Computed values

[DD-r2SCAN + one-dimensional multiphonon theory with HSE06 coupling] rutile titanium dioxide, Au_Ti defect, M_tot = 0 μ_B at q = +1, M_tot = 1 μ_B at q = 0 (remark: one charge is never the lowest (negative U); depends on the cell's size; the host also self-traps holes; a lower state was found; other routes probably dominate; depends on where the coupling is taken; such values missed their lab check badly, and real capture can be far faster): direct non-radiative multiphonon capture cross-section for holes at 300 K, defect initially in charge state 0 = 4.4e-23 cm²
[r2SCAN + Landauer transport] Mo at the Σ9 (114)[1-10] symmetric tilt grain boundary in bcc W, substituting for W, 4.69 solute atoms per nm² (remark: this method missed its lab check on pure metals' clean boundaries; may not be converged): increase in resistance-area product over the clean boundary = 0.040 fΩ m², specific resistance = 1.36 fΩ m², average probability of electron reflection = 54.2 %, areal Landauer conductance = 0.3986 ×10¹⁵ S/m²
[rev-vdW-DF2] AlI3 on N(CH3)2-covered, Al-terminated Al3Ti(110) (N(CH3)2 coverage 3.6 nm⁻²), periodic surface cell of 1.4 square nanometres (remark: the layer rearranges into a higher form than its reference, and a lower one may exist): adsorption-induced work function change = 0.86 eV, highest unscaled harmonic adsorbate frequency ω_max = 272 cm-1
[DD-RSH-CAM] h-boron nitride in P63/mmc, Li_B defect: nearest-neighbor Li-N distance (charge state +1) = 1.95 angstrom, displacement of Li from the lattice site in charge state +1 = 1.27 angstrom
[hybrid DFT (HSE06)] baddeleyite (zirconium dioxide), Si_Zr-F_O associate, charge 0, spin 1/2, on the O site with 4 Zr at a mean 2.21 Å, about C1 symmetry, nucleus: Zr with 7 O at 2.05 to 2.28 Å, 3.43 Å from the atom with the most spin (remark: this charge is never the stable one; the isotropic part is numerically unsure by about 3 MHz; the isotropic part lacks core polarization): zirconium-91 principal hyperfine coupling (smallest in magnitude) = -6.38 MHz, A(⁹¹Zr) principal value (middle in magnitude) = -6.92 MHz, ⁹¹Zr principal hyperfine coupling constant of largest magnitude = -10.2 MHz
[RPBE//rev-vdW-DF2] cleavage of adsorbed Si2H6 into 2 surface-bound SiH3 fragments on the (111) surface of iridium already carrying 3.1 acetylacetonate groups per square nanometer, 1.61 nm² cell, acac: acetylacetonate (remark: not checked against measurements; it may split as it lands; a bond is so stretched that an adsorbate may be little more than its pieces; the layer rearranges into a higher form than its reference, and a lower one may exist; the layer has a lower arrangement that the search missed; the search may have missed a lower arrangement of the layer): reaction energy with each species adsorbed separately = -1.25 eV
[PBEsol on HSE06 geometries] zinc oxide, In_Zn-Cu_Zn associate, charge +1, spin 1/2, about C1 symmetry, nucleus: Zn with 4 O at 1.94 to 2.00 Å, 3.34 Å from the atom with the most spin (remark: the sign means little, as η is near 1): quadrupole coupling constant of ⁶⁷Zn = 6.94 MHz
[r2SCAN+rVV10] bare Ta(110), C atom (in C2H4; bonded to H and C, and to 3 Ta of the surface) of reacted GaEt3 (split into C2H5Ga (on Ta), C2H5 (on Ta), C2H4 (on Ta) and H (on Ta)), coverage 0.81 per nm² (remark: other products may be lower): length of the C–H bond = 1.16 angstrom, d_C-C = 1.51 angstrom, shortest C–Ta_surf bond distance = 2.19 angstrom, longest C–Ta bond length to the surface = 2.34 angstrom, height h above the top non-H atom of the adsorbate-free slab = 1.5 angstrom
[r2SCAN-D4/SMD//B3LYP-D4] aqueous reaction in which HCl breaks the Sn-O bond of the Sn(CH3)2(OH)-OSn(OH)2CH3 cluster (a model for a tin-oxo metal oxide resist), 3 additional explicit water molecules, 1 M preassociated etchant, incoming ligand binds to the metal first (remark: this method missed its lab check; no saddle was found, so a constrained structure stands in for it; includes the metal's uptake of water; the metal may hold too few waters; forms with a further bridge, which can be much lower, were left out): Gibbs energy at 25 °C of the second transition state, where the tin–oxygen bond breaks, referenced to infinitely separated reactants = -31.8 kJ mol⁻¹
[DFT (r2SCAN)] wurtzite ZnS doped with 8.33% Ca on the cation sites, unstressed single-domain crystal, disorder represented by a single Zn44Ca4S48 quasirandom cell (remark: not checked against measurements): d33 = 7.3 pm/V, d31 = -3.2 pm/V, d15 = -4.7 pm/V, thin-film piezoelectric coefficient d33,f along c, substrate-clamped = 4.58 pm/V
[DD-RSH-CAM] tetragonal BTO, Pt_Ba defect (remark: the perfect host is probably unstable at 0 K; not converged with the cell's size; spin-orbit coupling matters here, and is left out; less sure for a partly filled d or f shell; an unsure finite-size correction): transition level ε(6+/5+) measured from the VBM = 1.12 eV, transition level ε(6+/5+) measured down from the CBM = 3.20 eV
[RPBE//r2SCAN+rVV10] HfO2(-111) (monoclinic, fluorinated surface, 18.3 F/nm²), reaction Hf(acac)3* + F* + Hacac(g) → Hf(acac)4* + HF(g) at a top Hf atom (originally bonded to 6 F; already out on the surface, 6.3 Å from its lattice site), restructured surface, 1.31 nm² supercell (remark: not checked against measurements; a state may be metastable; crowded by its periodic images; the surface has many rebuilt forms, and lower ones may exist; the surface is metastable, as it has a lower form): reaction energy of the ligand's uptake = 2.21 eV
[r2SCAN+rVV10] hydroxylated monoclinic HfO2(-111) with 2.3 terminal OH, 2.3 bridging OH and 2.3 H2O per nm², reaction O-H* + SiH3(NiPr2) → O-SiH3* + HNiPr2 (first ligand exchange), 1.31 nm² simulation cell (remark: not checked against measurements; the by-product is still bonded): energy of reaction from isolated reactants to adsorbed products, before any product desorbs = -1.31 eV, desorption energy of the gas-phase product = 0.94 eV
[DFT (r2SCAN)] B-Y codoped zincblende AlN with 8.33% and 8.33% of the cations replaced, respectively, zero stress, one Al40B4Y4N48 special quasirandom structure (SQS) (remark: not checked against measurements): ΔE vs. wurtzite (B4) = 53.3 meV per formula unit
[PBEsol ΔSCF on r2SCAN+rVV10 geometries] hydroxylated (111)-oriented slab of bixbyite In2O3 with 3.4 bridged OH groups per nm², N atom (in C4H13N2Si; bonded to 2 C and Si) of the adsorbed product of the step O-H* + SiH(NMe2)3 → O-SiH(NMe2)2* + HNMe2, surface concentration Γ = 0.56 nm⁻² (remark: its lab check passed, but had no case like this; the product may have lower forms): N 1s BE (vs. E_vac of the adsorbate-free surface, one-point calibration to experiment) = 403.30 eV
[PBE0-D3(BJ)/SMD//B3LYP-D4] the aqueous oxidation of the Si-H bond of Si(OH)3-H by ClO⁻, 3 further explicit waters, etchant at 1 mol/L, multistep oxidation (remark: this method missed its lab check): ΔG_RC relative to isolated reactants (T = 25 °C) = 1.2 kJ mol⁻¹, G_rel of the 1st TS (forming Si–O bond, 25 °C, zero at separated reactants) = 37.9 kJ mol⁻¹, free energy of the adduct intermediate relative to the isolated reactants at 25 °C = 33.2 kJ mol⁻¹, ΔG of TS2 relative to the separated reactants (H–O formation, Si–H and O–Cl cleavage, 25 °C) = 57.2 kJ mol⁻¹, ΔG of the product complex vs. separated reactants (25 °C) = -421.9 kJ mol⁻¹
[TASK] a Ge vacancy near the interface of HfO2 on Ge(001), 7.5 Å into the Ge from interface 1, the upper (001) face of Ge against HfO2, at a site bonded to 4 Ge (remark: one site in one model; includes a wider rearrangement of the stack; a nearby site is lower; a lower state of another sort isn't counted; not converged with the cell's size; the same calculation in HSE06 missed its lab check): defect effective U parameter centered on charge state 0 = 0.69 eV
[r2SCAN+rVV10] P-doped amorphous SiO2 (PSG) with eight Si atoms for every P atom (simulation cell Si32P4O74), reaction P=O + H2 → P(H)-OH of one molecule with one P=O bond, one 1.45 Å P=O double bond chosen for a low-energy product, attacked P bonded to 4 O, the doubly bonded O bonded to 1 P (remark: barely checked against measurements; the glass is a bond-switching model; other bonds change too; probably about 0.2 eV too low, to judge by coupled cluster on molecules; the highest of 2 saddles; a higher saddle may lie on the way): E_TS (vs. free gas + empty glass) = 1.71 eV, E_TS − E(lowest state of the molecule beside the bond) = 1.82 eV
[DD-PBE0 on HSE06 geometries] alpha-quartz germania, P_Ge-Hf_Ge associate, charge 0, spin 1/2, about C1 symmetry, nucleus: P with 4 O at 1.53 to 1.56 Å, part of the defect, 3.55 Å from the atom with the most spin (remark: this charge is never the stable one): ∫(ρ↑ − ρ↓) dV over the atom's Voronoi cell = 0.002 electrons
[HSE06-D3(BJ)//r2SCAN+rVV10 with a ωB97M-V cluster correction] Ge(110) with a single hydrogen atom chemisorbed on each first-layer germanium atom, etch step (*Ge)(*GeH)2GeH + HBr(g) → (*GeH)2GeHBr + *GeH (HBr breaking the Ge-Ge back bond), lateral cell size: 1.36 nm² (remark: r2SCAN+rVV10 missed its lab check on barriers): activation energy from the adsorbed state = 2.28 eV, transition state energy E_TS referenced to the free reactants = 2.14 eV, backward barrier = 2.37 eV, overall barrier height (largest energy of any state relative to any preceding state) = 2.28 eV
[DFT (r2SCAN)] amorphous gallium-zinc oxide (5:1 Ga:Zn), O atom (bonded to 3 Ga; 3.20 Å from the defect) at an O vacancy holding one H (charge -1; as H on metal; the missing O was bonded to 2 Ga and 2 Zn; nearest metals Zn at 1.6 Å, Ga at 1.8 Å, Ga at 2.1 Å, Zn at 2.2 Å and Ga at 3.2 Å) (remark: not checked against measurements; a learned potential made the glass; metals trap two of the electrons; without the cell's charged background, about 0.2 eV higher per unit of positive charge; with the core hole its sign may differ): initial-state O 1s core-level binding energy shift relative to the O average in the defect-free film = -0.16 eV, initial-state O 1s core-level binding energy shift relative to the same atom in the defect-free structure = -0.16 eV
[ωB97M-V//ωB97X-D3(BJ)] post-reactive complex for InCl3 + SiH2I2 → InCl2I + SiH2ClI (ligand exchange, gas phase), total electron spin 0 (remark: not checked against measurements): ΔH(298 K) relative to separated reactants = -81.3 kJ mol⁻¹
[DD-r2SCAN] fluorite calcium fluoride, V_F-Na_Ca associate, charge-state-specific ground-state geometry (remark: not checked against measurements): relaxation volume in charge state -1 with the Fermi level at the valence band maximum = 5.0 Å3, ΔV_rel (q = -1, E_F = E_C) = -6.4 Å3
[RPBE] Ru-site Zr at the [1-10] symmetric tilt Σ3 (111) grain boundary in CsCl-type RuAl, one impurity atom per 0.62 nm² (remark: not checked against measurements): segregation energy at the most stable site, relative to a substitutional site in bulk RuAl (negative = favorable segregation) = -0.26 eV